{"formula": "alpha-quartz O2Si", "sg": "P3_221", "case": "Na interstitial paired with B incorporated on the Si sublattice, charge +1, spin 1/2, about C1 symmetry, nucleus: Si with 4 O at 1.61 to 1.62 Å, 3.82 Å from the atom with the most spin", "xc": "r2SCAN on HSE06 geometries", "remark": "not fully relaxed", "∫(ρ↑ − ρ↓) dV over the atom's Voronoi cell [electrons]": 0.001}
{"formula": "clean Ir(111) surface", "case": "C atom (bonded to 3 H and C; one of 4 alike) of intact adsorbed Hf(NEtMe)4, surface coverage 0.63 nm⁻²", "xc": "r2SCAN+rVV10", "carbon–hydrogen bond length [Å]": 1.09, "bond length d(C-C) [Å]": 1.53, "vertical offset Δz from the highest non-H atom of the pre-adsorption surface [Å]": 6.3}
{"formula": "wurtzite AlN", "case": "Sc incorporated on the Al sublattice paired with B incorporated on the Al sublattice, charge +1, Cs symmetry, local vibrational mode: the highest of 2, mainly a stretch of N-B", "xc": "PBEsol at r2SCAN's lattice", "harmonic wavenumber ν̃ [cm-1]": 1041}
{"formula": "intermediate in the aqueous cleavage of the Si-N bond of Si(OSi(OH)3)(OH)2-NHSiH3 (a cluster model of nitride with silica on it) by H2F3⁻", "case": "3 further explicit waters, etchant at 1 mol/L, associative path; at this point: adduct", "xc": "ωB97M-V/SMD//B3LYP-D4", "Si(central)–N(leaving) Wiberg index": 0.41, "intrinsic atomic orbital partial charge on the central silicon atom [e]": 1.89, "partial charge on the leaving nitrogen from intrinsic atomic orbital analysis [e]": -0.95, "Si-F WBO (newly formed bond)": 0.51}
{"formula": "decomposition of SiF2* into SiF* and F* over the Mo/Si-terminated (110) facet of MoSi2 in its tetragonal phase", "xc": "RPBE//rev-vdW-DF2", "remark": "not checked against measurements", "reaction energy E_rxn, non-interacting separate adsorbates [eV]": 0.47}
{"formula": "fourth transition state in the aqueous cleavage of the Si-O bond of SiF3-OHf(OH)3 (a cluster model of a silicate of Hf) by water", "case": "3 further explicit waters, in pure water, associative path; at this point: H transfer", "xc": "ωB97M-V/SMD//B3LYP-D4", "Si(central)–O(leaving) Wiberg index": 0.45, "intrinsic atomic orbital partial charge on the central silicon atom [e]": 1.95, "partial charge on the leaving oxygen from intrinsic atomic orbital analysis [e]": -0.83}
{"formula": "hydroxylated (0001) surface of α-Al2O3 with a bridging OH density of 15.3 nm⁻²", "case": "C atom (in C4H10AlO4; bonded to 3 H and O) of the adsorbed product of the step O-AlMe(OiPr)* + O3 → O-Al(OiPr)(OOOMe)* (earlier: AlMe2(OiPr) monomer binds at O-H and loses Me as CH4), surface coverage 0.73 nm⁻²", "xc": "HSE06 ΔSCF on r2SCAN+rVV10 geometries", "remark": "not checked against measurements; the product may have lower forms", "ΔEB(C 1s) relative to gaseous Me2AlOiPr (reference C bound to 3 H and Al) [eV]": 1.39}
{"formula": "a free-standing (001) film of 6 cation layers cut from polar orthorhombic (Pca21) HfO2", "case": "polar axis c, 1×2 cell, with 2 × (OH⁻ added on the positive face and H⁺ added on the negative face), doped with 1 N for O and 1 F for O per 52 Å² cell, dopants in the outermost cation layer at the polarization's positive face", "xc": "PBEsol on r2SCAN+rVV10 geometries", "remark": "the same calculation in r2SCAN+rVV10 missed its lab check; includes a lasting rearrangement of the host", "E_seg relative to the film center (negative favors segregation) [eV per N]": -1.481}
{"formula": "amorphous In-Ga-Zn-O (In:Ga:Zn = 3:1:1)", "case": "O atom (bonded to 1 In, 1 Ga and 1 Zn; 3.91 Å from the defect) at interstitial H (charge -1; as a hydroxyl; nearest metals Ga at 2.4 Å, Zn at 2.5 Å, In at 2.6 Å, In at 2.8 Å and In at 2.9 Å)", "xc": "r2SCAN", "remark": "such values missed their lab check; a learned potential made the glass; it may ionize in a larger cell; metals trap two of the electrons, and in HSE06 such forms are almost never as stable as charge +1; includes a lasting rearrangement of the glass", "C_Q (e²qQ/h) of ¹⁷O [MHz]": 4.96, "quadrupolar asymmetry parameter ηQ": 0.27}
{"formula": "reaction Ni(tmeda)* → Ni(CH3N(CH2)CH2CH2N(CH3)CH3)* + H* on Al-terminated Ni2Al3(10-11)", "case": "tmeda: tetramethylethylenediamine", "xc": "rev-vdW-DF2", "remark": "this method puts whole depositions too far uphill", "reaction energy E_rxn, non-interacting separate adsorbates [eV]": -0.33}
{"formula": "diamond-cubic Ge", "case": "monovacancy paired with a N substitutional, at the measured lattice, charge 0, spin 1/2, about Cs symmetry, nucleus: Ge with 3 Ge at 2.45 to 2.47 Å, with the most spin", "xc": "PBEsol on HSE06 geometries", "remark": "probably depends on the cell's size; sensitive to the k-mesh; rough, as it's sensitive to the k-mesh; the isotropic part lacks core polarization", "isotropic hyperfine coupling A_iso of the ⁷³Ge nucleus [MHz]": -120, "⁷³Ge anisotropic hf coupling A_aniso (A∥ = A_iso + 2A_aniso) [MHz]": -9.57}
{"formula": "zinc blende CdTe", "sg": "F-43m", "case": "Nb incorporated on the Cd sublattice", "xc": "HSE06", "lower end of the stable charge-state range [e]": 0.00}
{"formula": "excess fluorine atom in a-TaC", "case": "single cell, highest saddle of the easiest percolating path, neighbours Ta 1.97, Ta 2.12, C 2.15 Å, no ZPE", "xc": "RPBE on rescaled r2SCAN geometries", "remark": "not checked against measurements; a site's energy may be too low, if the glass itself settled; a most stable site has a host atom moved to another place, and a lower one may have been missed; an unconverged hop may be higher; for H in metallic glasses such barriers are mostly above the measured ones; a learned potential made the glass", "activation barrier for diffusion [eV]": 3.43}
{"formula": "amorphous In-Ga-Zn-O (In:Ga:Zn = 4:1:1)", "case": "Ga atom (bonded to 4 O; 2.85 Å from the defect) at interstitial H (charge +1; as a hydroxyl; nearest metals In at 2.4 Å, In at 2.6 Å, In at 2.7 Å, Ga at 2.8 Å and Ga at 2.8 Å)", "xc": "HSE06 on r2SCAN geometries", "remark": "such values missed their lab check; a learned potential made the glass; includes a lasting rearrangement of the glass", "nuclear quadrupole coupling constant C_Q of ⁷¹Ga [MHz]": 17.6}
{"formula": "β-N4Si3", "sg": "P6_3/m", "case": "Tc incorporated on the Si sublattice, M_tot = 1 μ_B at q = -2, M_tot = 0 μ_B at q = -3, metastable state at q = -2", "xc": "HISS", "remark": "one charge is never the lowest (negative U); this method missed its lab check", "triple acceptor level (2−/3−) above Ev [eV]": 3.93, "triple acceptor level (2−/3−) below Ec [eV]": 2.70}
{"formula": "2H-WS2", "sg": "P63/mmc", "case": "Cl on S's site, net spin 0 μB at charge +1 and 1 μB at charge 0", "xc": "HISS", "remark": "such values missed their lab check", "E(q = +1, Req of q = 0) − E(q = +1, Req of q = +1) [eV]": 0.47, "SHR in charge state +1, from the geometry of charge state 0": 16, "effective vibrational energy ħΩ of the charge +1 state along the +1/0 configuration coordinate [meV]": 29, "E(q = 0, Req of q = +1) − E(q = 0, Req of q = 0) [eV]": 0.23, "SHR in charge state 0, from the geometry of charge state +1": 13, "effective vibrational energy ħΩ of the charge 0 state along the +1/0 configuration coordinate [meV]": 18}